First-principles data

According to HSE06 hybrid DFT, Ag2S3 in C2/c, #15 has a calculated energy gap of 2.20 eV.

At the r2SCAN meta-GGA level, the (311) surface plane of Th6Mn23 in Fm-3m, #225 shows a surface energy per unit area of 1.70 J/m².

At the HSE06 hybrid DFT level, sulvanite-type Cu3TaTe4 shows a calculated energy gap of 1.79 eV.

At the r²SCAN+U level, cubic SrVO3 shows a B_0 of 194 GPa.

According to G0W0 from r²SCAN (with r²SCAN's spin-orbit coupling added), ordered Sr0.5Ca0.5O in P4/mmm, #123 has a calculated G0W0+SOC direct band gap of 5.91 eV and a calculated E_g,dir − E_g (G0W0+SOC) of 0.00 eV.

At the r2SCAN meta-GGA level, NaYMgWO6 in P21, #4 shows an enthalpy of formation of -2.92 eV/atom.

According to r2SCAN meta-GGA, Li2BeCl4 in Pnma, #62 has a shear elastic modulus of 16 GPa and a Young's modulus of elasticity of 40 GPa.

According to PBEsol+DMFT at 600 K with a fixed double counting, paramagnetic, BaCaFe4O7 in Cc, #9 (double counting: fixed, bands: pbesol, kelvin: 600) has a DMFT-calculated electronic gap of the paramagnet of 0.0 eV, a maximum persistent local magnetic moment along one axis in the paramagnetic state (DMFT) of 4.04 Bohr magnetons and a maximum DMFT instantaneous local moment √⟨m_z²⟩ of 4.10 Bohr magnetons.

At the HSE06 hybrid DFT level, chalcopyrite CuInS2 in I-42d shows a calculated energy gap of 1.29 eV. Experiment gives CuInS2 (I-42d) a band gap of 1.54 eV (chalcopyrite, 298 K).

At the DFT-LDA level, V5P2N in Pbam, #55 shows a net magnetization of 0.00 μB per atom.

According to r2SCAN meta-GGA, Ca2SbF in Pmmn has a net magnetization of 0.00 μB per atom.

At the r2SCAN meta-GGA level, the (110) surface of Sc6Ni2Pd in Immm (no spin) shows an electron work function of 3.39 eV.